Computed values

clean β-Si3N4(0001) slab, C atom (bonded to 3 H and N; 1.9 Å above the adsorbate-free surface's top heavy atom) of intact adsorbed SiMe3(NMe2), coverage 0.67 per nm² by HSE06 ΔSCF on r²SCAN+rVV10 geometries (remark: its lab check passed, but had no case like this; the surface is metastable, as it has a lower form; at best metastable, as a reacted form is lower) => core-level C 1s binding energy (from the vacuum level of the adsorbate-free surface, calibrated to one measured line) 290.99 eV
bare (0001) surface of α-Al2O3, C atom (bonded to 3 H and N; one of 3 alike) of intact adsorbed NMe3, coverage 0.73 per nm² by PBEsol ΔSCF on r²SCAN+rVV10 geometries => core-level C 1s binding energy (from the vacuum level of the adsorbate-free surface, calibrated to one measured line) 291.38 eV
amorphous SiO2 surface at a coverage of 4.1 OH per nm², C atom (in C11H24HfN3; bonded to 3 H and N; one of 6 alike) of reacted HfCp(NMe2)3 (turned into C11H24HfN3 (with H from the slab, on O)), coverage 0.69 per nm² by PBEsol ΔSCF on r²SCAN+rVV10 geometries (remark: its lab check passed, but had no case like this; one small patch, and a learned potential made the glass; the surface is metastable, as it has a lower form; other products may be lower) => core-level C 1s binding energy (from the vacuum level of the adsorbate-free surface, calibrated to one measured line) 290.39 eV
gaseous tetrakis(ethylmethylamido)titanium (Ti(NEtMe)4), C atom (bonded to 3 H and C; one of 4 alike), isolated molecule by RPBE ΔSCF on r²SCAN+rVV10 geometries => core-level C 1s binding energy (from the vacuum level, calibrated to one measured line) 289.93 eV, core-level C 1s binding-energy shift (relative to C bonded to 4 H in gaseous CH4) -0.91 eV
bare, unpassivated amorphous InGaZnO4, C atom (in C4H10Al; bonded to 3 H and C; C-C 1.53 Å) of reacted AlEt3 (split into C4H10Al (on O) and C2H5 (on Ga)), coverage 0.86 per nm² by HSE06 ΔSCF on r²SCAN+rVV10 geometries (remark: its lab check passed, but had no case like this; one small patch, and a learned potential made the glass; other products may be lower) => core-level C 1s binding energy (from the vacuum level of the adsorbate-free surface, calibrated to one measured line) 289.68 eV
bare CoSi2(111), ending in a Si-Co-Si trilayer, C atom (in C4H10AlO; bonded to 3 H and Al) of reacted AlMe2(OiPr) (split into C4H10AlO (on Co and Si) and CH3 (on Si)), coverage 0.91 per nm² by r²SCAN ΔSCF on r²SCAN+rVV10 geometries (remark: its lab check passed, but had no case like this; other products may be lower) => core-level C 1s binding energy (from the Fermi level, calibrated to one measured line) 283.75 eV
bare Mo(110), C atom (bonded to O and Ru, and to 3 Mo of the surface; one of 3 alike) of intact adsorbed tricarbonyl(1,3-cyclohexadiene)ruthenium, coverage 0.89 per nm² by PBEsol ΔSCF on r²SCAN+rVV10 geometries (remark: its lab check passed, but had no case like this) => core-level C 1s binding energy (from the Fermi level, calibrated to one measured line) 285.01 eV
gaseous 4-methylamino-3-penten-2-one (Hacnac), C atom (bonded to H and 2 C), isolated molecule by HSE06 ΔSCF on r²SCAN+rVV10 geometries => core-level C 1s binding energy (from the vacuum level, calibrated to one measured line) 289.33 eV, core-level C 1s binding-energy shift (relative to C bonded to 4 H in gaseous CH4) -1.51 eV